{"compound": "hexagonal Ba₂IrPtGa₂", "space_group": "P6̄m2", "method": "r2SCAN+rVV10", "magnetization M [μ_B/atom]": 0.00}
{"compound": "cubic perovskite BaPaO₃", "system": "(100) surface", "method": "r²SCAN", "remark": "perhaps lowered by a distortion", "surface formation energy [J m⁻²]": 0.74}
{"compound": "wolframite-type GaTaO₄", "space_group": "P2/c", "system": "(010) surface", "method": "r²SCAN", "surface formation energy [J m⁻²]": 0.91}
{"compound": "TiVCo2As2", "space_group": "P-4m2", "method": "r²SCAN", "magnetization M [μ_B/atom]": 0.17}
{"compound": "chalcopyrite CuInTe₂", "system": "(110) surface, against: TiO2", "method": "r2SCAN+rVV10", "ionisation energy IE at the slab's level of DFT [eV]": 4.77, "electron affinity calculated with the slab's functional [eV]": 4.31}
{"compound": "ZrPdGe", "space_group": "Pnma", "system": "(101) surface", "method": "r2SCAN+rVV10", "surface formation energy [J m⁻²]": 2.23}
{"compound": "rhombohedral ordered LaSb₀.₅P₀.₅", "space_group": "R3̄m", "system": "(101̄4) surface", "method": "r2SCAN+rVV10", "E_vac − E_F [eV]": 3.78}
{"compound": "TmAsS", "space_group": "Pnma", "method": "r²SCAN", "average surface energy of the equilibrium crystal shape [J m⁻²]": 0.73, "flatness of the equilibrium crystal shape": 1.13, "energy of formation of a 5 nm nanocrystal [eV atom⁻¹]": -1.651}